Calculated properties

formula  symmetry  case  functional  remark  result
transition state of the gas-phase reaction Hf(CH3O)(MeCp)2(CH3) + cyclo[CH2SiH2CH2SiH2] → Hf(CH2SiH2CH2SiH2OCH3)(MeCp)2(CH3)  -  singlet path; second reactant: a molecular model of a carbosilane ring of two Si; surface modeled: a low-k organosilicate  ωB97X-D3(BJ)  -  length of the developing silicon–oxygen bond 1.83 Å; Mayer bond order of the developing silicon–oxygen bond 0.61
Al3Hf  I4/mmm  freestanding 1.49-nm-diameter nanowire oriented along the [100] direction, D022 structure, 40 atoms per repeat, as Al30Hf10, 300 K, current along the wire  DFT-r2SCAN  not checked against measurements; partly reconstructed from the ideal cut; magnetic here, unlike the bulk, perhaps spuriously; functionals differ widely on its moments  ballistic electrical conductance for a chemical potential shift of -0.2 eV 6.79 G₀; ballistic electrical conductance for a chemical potential shift of -0.1 eV 5.82 G₀; ballistic electrical conductance for a chemical potential shift of +0.1 eV 6.31 G₀; ballistic electrical conductance for a chemical potential shift of +0.2 eV 6.36 G₀
amorphous-state GaF3  -  reaction Ga(PMe3)* + PMe3(g) → Ga(PMe3)2* at a top Ga atom (originally bonded to 5 F), 1.39 nm² cell  RPBE//r²SCAN+rVV10  not checked against measurements; a state may be metastable; one site of one small amorphous model  ligand-uptake reaction energy -0.23 eV
amorphous HfAl2O5  -  one H2 molecule, at one cell's lowest site, centred 1.88 Å from the nearest atom of the undisturbed glass, closest contact H to O 2.10 Å  r²SCAN on r²SCAN+rVV10 geometries  not checked against measurements; a learned potential made the glass; for the intact gas, which may also react with the glass  solution energy (relative to the free gas, negative if bound) 0.67 eV
gaseous WCl5(NEt2)  -  name: pentachloro(diethylamido)tungsten  G0W0@ωB97X-D3(BJ)//ωB97X-D3(BJ)  not checked against measurements  binding energy of occupied level 7, counted from the highest, with levels of like energy grouped 12.7 eV; binding energy of occupied level 8, counted from the highest, with levels of like energy grouped 13.1 eV; binding energy of occupied level 9, counted from the highest, with levels of like energy grouped 13.3 eV; binding energy of occupied level 10, counted from the highest, with levels of like energy grouped 13.6 eV; binding energy of occupied level 11, counted from the highest, with levels of like energy grouped 13.7 eV; binding energy of occupied level 12, counted from the highest, with levels of like energy grouped 13.9 eV
N on O's site near the interface of Al2O3 on Al0.25Ga0.75N(0001)  -  4.7 Å into the amorphous Al2O3 from interface 1, the Ga face, (0001), of Al0.25Ga0.75N against Al2O3, at a site bonded to 3 Al  DFT-HSE06  one site in one model; this method missed its lab check  14N isotropic hyperfine interaction at the main spin-bearing atom, charge state +2 26.3 MHz
platinum thermal ALD on the Pt(111) surface by alternating Pt(CH2CHCH2)2 and H2 pulses  -  doses: 10 Pa for 2 s then 100 Pa for 10 s, with 5 s purges  a mean-field microkinetic model on RPBE//rev-vdW-DF2 (worse than guessing on published processes)  this model missed its lab check; the precursor already loosens a ligand as it lands; the model has no sink for the precursor's carbon, so any that stays limits growth; self-limited growth  net GPC (Pt, 100 °C) 2.5 atoms/nm²
gas-phase dissociative electron attachment e⁻ + CoCp(C2Me2)(CO) → Co(C2Me2)(CO) + Cp⁻  -  C2Me2: 2-butyne  B2GP-PLYP-D3(BJ)//ωB97X-D3(BJ)  not checked against measurements; the double hybrid and the other functionals disagree; spin-contaminated; an electronic state is unsure  reaction threshold energy from thermochemistry at 0 K 2.93 eV
amorphous oxide with a metal composition of In:Ga:Zn = 2:1:2  -  O atom (bonded to 4 In at 2.05 to 2.20 Å), defect-free, quenched sample 7  HSE06 on r²SCAN geometries  such values missed their lab check; a learned potential made the glass  C_Q(¹⁷O) -2.47 MHz
the reaction MoCp(CO)2(NO)* → MoCp(CO)2* + NO* on Mo(321) precovered with 10.8 O per nm²  -  1.67 nm² cell  RPBE//rev-vdW-DF2  the clean surface's value is doubtful  ETS(covered) − ETS(clean), both relative to the gas phase 3.58 eV
reaction MoOCl3 + (CH3)2NNH2 → MoO(CH3N(CH3)NH)Cl2 + HCl in the gas phase  -  -  transition-state theory with Eckart tunneling on r²SCAN-D4//ωB97X-D3(BJ)  the same calculation in ωB97M-V missed its lab check on rates; overstated, as the saddle lies below the reactants  log10 rate constant (cm3 molecule-1 s-1, 100 °C, high-P limit) -12.4; log10 rate constant (cm3 molecule-1 s-1, 200 °C, high-P limit) -13.2; log10 rate constant (cm3 molecule-1 s-1, 300 °C, high-P limit) -13.6; log10 rate constant (cm3 molecule-1 s-1, 400 °C, high-P limit) -14.0
polar o-Hf0.5Zr0.5O2 with 12.5% of the cations replaced by Ce  -  clamped to the polar phase's (111) plane at +2% biaxial strain, in its own lowest orientation, one quasi-random Hf14Zr14Ce4O64 cell  HSE06 on r²SCAN+rVV10 geometries  not checked against measurements  film energy relative to the polar orthorhombic phase (Pca2_1) film 0.0 meV per formula unit
solid C3H12BN (SMILES [BH3-][NH2+]CCC)  -  molecular crystal, space group P21/c, 4 formula units per primitive cell  PBE0-D4//rev-vdW-DF2  the same calculation in rev-vdW-DF2 missed its lab check on differences between like compounds  energy of sublimation in the static-lattice approximation 91.7 kJ mol⁻¹; ΔH_sub(298 K) 87.0 kJ mol⁻¹; D4 term of the sublimation energy excluding zero-point and thermal effects 44.9 kJ mol⁻¹
gas-phase dissociative ionization e⁻ + IrCp(CO)(thf) → Ir(CO)(thf)⁺ + Cp + 2 e⁻  -  thf: tetrahydrofuran  B2GP-PLYP-D3(BJ)//ωB97X-D3(BJ)  not checked against measurements  reaction threshold energy from thermochemistry at 0 K 10.46 eV
third transition state in the aqueous cleavage of the Si-O bond of Si(OH)2-O in the ring Si(OH)2O(SiH2O)4 (a cluster model of SiO2) by HF with HCl  -  3 further explicit waters, etchant at 1 mol/L, its parts already together, associative path; at this point: Si-O breaks  ωB97M-V/SMD//B3LYP-D4  -  Wiberg bond order between the central Si and the leaving O 0.20; intrinsic atomic orbital (IAO) charge on the Si center 1.97 e; IAO atomic charge on the departing O atom -0.88 e
diamond-cubic Ge  -  Pd substitutional (Pd_Ge), in its lowest form at each charge  DFT-HSE06  -  change in defect formation energy at -1.5% volumetric strain under hydrostatic deformation, charge state +1, Fermi level at the VBM -5 meV; change in defect formation energy at +1.5% volumetric strain under hydrostatic deformation, charge state +1, Fermi level at the VBM 3 meV; ΔE_form (+1% strain, uniaxial stress ∥ [110], q = +1, EF at VBM, most stable orientation) -17 meV
gas-phase conversion of WCl6 to W(CH3S)Cl5 via protonolysis by CH3SH with release of HCl  -  -  PW6B95-D3(BJ)//ωB97X-D3(BJ) (ωB97X-V for some structures)  the same calculation in ωB97M-V missed its lab check on activation energies  ΔH‡(298 K) relative to separated reactants on the singlet surface 77.6 kJ mol⁻¹
first transition state in the aqueous cleavage of the Si-As bond of SiH2(OH)-AsH2 (a cluster model of arsenic-doped silicon) by HF with H3O⁺  -  3 further explicit waters, etchant at 1 mol/L, its parts already together, associative path; at this point: Si-F forms and 3 H transfers  B3LYP-D4/C-PCM  -  Si–As distance to the leaving group 2.382 Å; imaginary frequency (absolute value) 233 cm-1; r(Si–F, forming) 2.206 Å; angle between the forming bond and the leaving-group bond 85 deg
surface decomposition of CH3CCH3* to CH3CCH2* + H* on the Al termination of NiAl(100)  -  -  rev-vdW-DF2  this method missed its lab check  activation barrier relative to the adsorbed reactant 0.96 eV
In-Ga-O in the amorphous phase (In:Ga at. ratio 2:1)  -  Ga atom (bonded to 6 O at 1.90 to 2.21 Å), defect-free, quenched sample 6  DFT-r2SCAN  such values missed their lab check; a learned potential made the glass  C_Q (e²qQ/h) of ⁷¹Ga 16.5 MHz; quadrupolar asymmetry parameter ηQ 0.31
In-Zn-O in the amorphous phase (In:Zn at. ratio 1:5)  -  Zn atom (bonded to 4 O; 2.51 Å from the defect) at an O vacancy (charge +2; the missing O was bonded to 4 Zn; nearest metals Zn at 1.9 Å, Zn at 2.2 Å, Zn at 2.5 Å, Zn at 2.5 Å and Zn at 3.3 Å)  DFT-r2SCAN  not checked against measurements; a learned potential made the glass; without the cell's charged background, about 0.2 eV higher per unit of positive charge; with the core hole its sign may differ  initial-state ΔBE(Zn 1s) vs. the Zn mean in the defect-free film 0.47 eV; initial-state chemical shift of the Zn 1s XPS binding energy from the same atom's defect-free value 0.59 eV
bare cubic TaN(100), distorted  -  C atom (bonded to 3 H and Si; one of 3 alike) of intact adsorbed SiHMe3, coverage 0.65 per nm²  RPBE ΔSCF on r²SCAN+rVV10 geometries  not checked against measurements; the thin slab distorts; the surface is metastable, as it has a lower form; the slab is probably too thin, so it may be 0.4 eV off; at best metastable, as a reacted form is lower; the hole is probably overscreened in this small cell  core-level C 1s binding-energy shift (relative to C bonded to 3 H and Si in gaseous SiHMe3, after adding the adsorbate-free surface's work function) -1.25 eV
polar o-HfO2 with 6.25% of the cations replaced by Sn  -  clamped to the polar phase's (001) plane at 0% biaxial strain, in its own lowest orientation, one quasi-random Hf30Sn2O64 cell  r²SCAN+rVV10  not checked against measurements  calculated bandgap energy (counting any defect levels) 4.47 eV
substitutional Cl on the O site in amorphous In-Ga-O (In:Ga = 3:1)  -  at an O site originally bonded to In at 2.15 Å, In at 2.16 Å, In at 2.17 Å, In at 2.21 Å  DD-PBE0  a learned potential made the glass; not checked against measurements; one site in one model; includes a lasting rearrangement of the glass  O vacancy filling energy relative to ½Cl2 (q = 0 empty, q = +1 filled, EF at the CBM, negative if exothermic) -1.85 eV; O vacancy filling energy relative to ½Cl2 (q = +2 empty, q = +1 filled, EF at the CBM, negative if exothermic) -2.45 eV
InGaZnO4 with an amorphous structure  -  reaction Zn-O + NH3 → Zn-NH2 + H-O of one molecule with one Zn-O bond, at one 1.97 Å bond picked for a low transition state, with the attacked Zn bonded to 5 O, and the leaving O to 2 Zn, 1 Ga and 1 In at angles of 91°, 104° and 148° to the bond, with the molecule beside it, before it reacts  r²SCAN+rVV10  a learned potential made the glass; other bonds change too  net Bader charge of the zinc atom under attack 1.26 e; net atomic charge of the leaving O from Bader analysis -1.31 e; partial charge (Bader) on the molecule's N -1.32 e; q_Bader(transferred H) 0.51 e
gas-phase dissociative electron attachment e⁻ + Ni(OH)(dmap) → Ni(OH)⁻ + dmap  -  dmap: 1-dimethylamino-2-propoxo  PBE0-D3(BJ)//ωB97X-D3(BJ)  not checked against measurements; a ground state's spin is unsure  reaction threshold energy from thermochemistry at 0 K 3.24 eV
free pair of neutral silicon and iron atoms  -  lowest electronic state found, head-on collision, by centre-of-mass energy  scalar-relativistic CCSD(T)  not checked against measurements; a point of its curve is missing  minimum approach distance at an energy of 30 eV 1.132 Å
ZrC  Fm-3m  Y migration by the vacancy mechanism, on Zr's site, paired with a vacancy of Zr  optB86b-vdW on r²SCAN geometries  not checked against measurements  Eb(solute–vacancy), with Eb > 0 for attraction 0.61 eV
unsaturated bond on a Ga atom bonded to three N atoms, close to the interface of Si3N4 on the polar faces of Al0.25Ga0.75N  -  0.6 Å into the Al0.25Ga0.75N from interface 1, the metal face, (0001), of Al0.25Ga0.75N against Si3N4, total charge 0, reaction: Ga• + H2 → Ga-H + H  LC-ωPBE  one path at one site in one model; an end point may not be fully relaxed; not checked against measurements  reaction energy for infinitely separated reactants and products 0.89 eV
reaction RhCp(CO)* → Rh(CO)* + (Cp)* on Rh(100)  -  -  harmonic transition-state theory on RPBE//rev-vdW-DF2  -  log10 of the reverse rate constant in s⁻¹ at 300 °C, per site at unit coverages 4.3
ZrSiO4  I4_1/amd  Zr-site Re (Re_Zr)  DFT-HSE06  -  highest stable charge state 3 e
HfSiO4  I4_1/amd  Si–Si complex (Si_Hf–Si_Hf), charge +1, spin 1/2, about C1 symmetry, nucleus: Hf with 8 O at 2.11 to 2.28 Å, 4.55 Å from the atom with the most spin  DFT-HSE06  -  atomic spin population (Voronoi partitioning) 0.000 electrons